Computed values

| Formula | Space group | Theory | Remark | Result | observed |
|---|---|---|---|---|---|
| Ag2S | P212121 | PET-OMAD-S (machine-learned potential) | - | shear modulus (Hill average) 17.66 GPa; Young's modulus (Hill average) 49.74 GPa; Poisson's ratio (Hill average) 0.409; longitudinal speed of sound in a polycrystal 3.803 km/s; transverse speed of sound in a polycrystal 1.495 km/s; elastic Debye temperature 194.8 K | Ag2S (α, monoclinic, P21/c): Debye temperature 70 K |
| ZrInGa2 | I-4m2 | MACE-MPA-0 (machine-learned potential) | - | shear modulus (Hill average) 55.75 GPa; Young's modulus (Hill average) 139.2 GPa; elastic constant C11 160.0 GPa; elastic constant C12 101.2 GPa; elastic constant C13 41.20 GPa; elastic constant C33 154.7 GPa | - |
| Sr2TlTaO6 | Fm-3m | PET-MAD-S 1.6 (machine-learned potential) | - | shear modulus (Hill average) 36.15 GPa; Young's modulus (Hill average) 100.3 GPa; elastic constant C11 262.0 GPa; elastic constant C12 91.23 GPa; elastic constant C44 18.56 GPa; Poisson's ratio (Hill average) 0.387 | - |
| NaBi2 | Fd-3m | MACE-MPA-0 (machine-learned potential) | - | shear modulus (Hill average) 7.14 GPa; Young's modulus (Hill average) 19.88 GPa; elastic constant C11 36.17 GPa; elastic constant C12 27.82 GPa; elastic constant C44 10.24 GPa; Poisson's ratio (Hill average) 0.392 | - |
| SrRuRhSi2 | I-4m2 | PET-OMat-S (machine-learned potential) | - | shear modulus (Hill average) 66.36 GPa; Young's modulus (Hill average) 157.5 GPa; elastic constant C11 217.9 GPa; elastic constant C12 81.88 GPa; elastic constant C13 40.37 GPa; elastic constant C33 87.70 GPa | - |
| MgBi2HfO6 | R3 | SevenNet-0 (machine-learned potential) | - | shear modulus (Hill average) 41.27 GPa; Young's modulus (Hill average) 106.6 GPa; elastic constant C11 172.5 GPa; elastic constant C12 85.48 GPa; elastic constant C13 39.53 GPa; elastic constant C33 121.3 GPa | - |
| scheelite-type BiAsO4 | - | PBEsol | - | shear modulus (Hill average) 46.70 GPa; Young's modulus (Hill average) 126.1 GPa; elastic constant C11 212.9 GPa; elastic constant C12 136.1 GPa; elastic constant C13 98.15 GPa | - |
| In4BAs5 | R3m | PET-OMat-S (machine-learned potential) | - | shear modulus (Hill average) 21.88 GPa; Young's modulus (Hill average) 57.78 GPa; elastic constant C11 75.56 GPa; elastic constant C12 44.51 GPa; elastic constant C13 32.66 GPa; elastic constant C33 115.5 GPa | - |
| PtAgCu2 | P2/m | PET-OMat-S (machine-learned potential) | - | shear modulus (Hill average) 47.31 GPa; Young's modulus (Hill average) 128.4 GPa; Poisson's ratio (Hill average) 0.357; longitudinal speed of sound in a polycrystal 4.141 km/s; transverse speed of sound in a polycrystal 1.953 km/s; elastic Debye temperature 269.0 K | - |
| BaCu2TiTe3Se | P1 | PET-OMat-S (machine-learned potential) | - | shear modulus (Hill average) 12.25 GPa; Young's modulus (Hill average) 31.97 GPa; Poisson's ratio (Hill average) 0.304; longitudinal speed of sound in a polycrystal 2.891 km/s; transverse speed of sound in a polycrystal 1.533 km/s; elastic Debye temperature 162.7 K | - |
| BaMgPtGe2 | I-4m2 | PET-OMat-S (machine-learned potential) | - | shear modulus (Hill average) 33.69 GPa; Young's modulus (Hill average) 85.45 GPa; elastic constant C11 101.4 GPa; elastic constant C12 35.01 GPa; elastic constant C13 47.50 GPa; elastic constant C33 90.15 GPa | - |
| In2B4As3Bi3 | P3m1 | PET-OMAD-S (machine-learned potential) | - | shear modulus (Hill average) 32.14 GPa; Young's modulus (Hill average) 83.20 GPa; elastic constant C11 109.8 GPa; elastic constant C12 41.30 GPa; elastic constant C13 39.45 GPa; elastic constant C33 151.7 GPa | - |
| PdNi2AgCu2 | Cmmm | HSE06 | doubtful | shear modulus (Hill average) 36.37 GPa; Young's modulus (Hill average) 96.01 GPa; Poisson's ratio (Hill average) 0.320; longitudinal speed of sound in a polycrystal 4.172 km/s; transverse speed of sound in a polycrystal 2.146 km/s; elastic Debye temperature 283.5 K | - |
| ZrV2Mo3 | Cmmm | PET-MAD-S 1.6 (machine-learned potential) | - | shear modulus (Hill average) 45.68 GPa; Young's modulus (Hill average) 124.6 GPa; Poisson's ratio (Hill average) 0.364; longitudinal speed of sound in a polycrystal 5.054 km/s; transverse speed of sound in a polycrystal 2.336 km/s; elastic Debye temperature 311.5 K | - |
| K2PbSnSb2 | P3m1 | PET-OMat-S (machine-learned potential) | - | shear modulus (Hill average) 10.72 GPa; Young's modulus (Hill average) 27.06 GPa; elastic constant C11 36.40 GPa; elastic constant C12 12.79 GPa; elastic constant C13 12.13 GPa; elastic constant C33 26.07 GPa | - |
| LuScN2 | P3m1 | PET-OMat-S (machine-learned potential) | - | shear modulus (Hill average) 140.7 GPa; Young's modulus (Hill average) 336.5 GPa; elastic constant C11 371.8 GPa; elastic constant C12 95.75 GPa; elastic constant C13 85.61 GPa; elastic constant C33 380.9 GPa | - |
| Ti4MoCo3 | P4/mmm | EAM (force field) | - | shear modulus (Hill average) 47.60 GPa; Young's modulus (Hill average) 127.9 GPa; elastic constant C11 162.6 GPa; elastic constant C12 122.0 GPa; elastic constant C13 123.4 GPa; elastic constant C33 157.9 GPa | - |
| Zr3Pd4Bi3As | I222 | PET-OMAD-S (machine-learned potential) | - | shear modulus (Hill average) 32.82 GPa; Young's modulus (Hill average) 88.72 GPa; highest zone-centre vibration of the computed cell 209.6 cm⁻¹; energy of mixing from Zr3Pd4As4 and Zr3Pd4Bi4 in the I-42m structure 26.70 meV/atom; Poisson's ratio (Hill average) 0.351; longitudinal speed of sound in a polycrystal 3.928 km/s | - |
| Y4PAsBi2 | P2/m | PET-OMat-S (machine-learned potential) | - | shear modulus (Hill average) 35.96 GPa; Young's modulus (Hill average) 90.82 GPa; Poisson's ratio (Hill average) 0.263; longitudinal speed of sound in a polycrystal 4.100 km/s; transverse speed of sound in a polycrystal 2.326 km/s; elastic Debye temperature 255.2 K | - |
| AgGaSe2O8 | C2/m | PBEsol | - | shear modulus (Hill average) 23.97 GPa; Young's modulus (Hill average) 61.05 GPa; Poisson's ratio (Hill average) 0.274; longitudinal speed of sound in a polycrystal 4.016 km/s; transverse speed of sound in a polycrystal 2.242 km/s | - |
| KRb2ScCl6 | R-3 | PET-OMat-S (machine-learned potential) | - | shear modulus (Hill average) 2.87 GPa; Young's modulus (Hill average) 8.09 GPa; elastic constant C11 25.51 GPa; elastic constant C12 13.63 GPa; elastic constant C13 9.48 GPa; elastic constant C33 21.67 GPa | - |
| Nb5Mo | Cmmm | SevenNet-0 (machine-learned potential) | - | shear modulus (Hill average) 14.40 GPa; Young's modulus (Hill average) 42.14 GPa; highest zone-centre vibration of the computed cell 166.4 cm⁻¹; Poisson's ratio (Hill average) 0.464; longitudinal speed of sound in a polycrystal 4.937 km/s; transverse speed of sound in a polycrystal 1.288 km/s | - |
| Zr4PdHg | P4/mmm | PET-OMat-S (machine-learned potential) | - | shear modulus (Hill average) 37.57 GPa; Young's modulus (Hill average) 100.4 GPa; elastic constant C11 160.4 GPa; elastic constant C12 64.71 GPa; elastic constant C13 90.45 GPa; elastic constant C33 113.1 GPa | - |
| Pd6AgAu3Sn2 | Cm | MACE-MPA-0 (machine-learned potential) | - | shear modulus (Hill average) 36.55 GPa; Young's modulus (Hill average) 100.2 GPa; highest zone-centre vibration of the computed cell 169.1 cm⁻¹; energy of mixing from Pd3Ag2Sn and Pd3Au2Sn in the Cmmm structure -4.211 meV/atom; Poisson's ratio (Hill average) 0.370; longitudinal speed of sound in a polycrystal 3.724 km/s | - |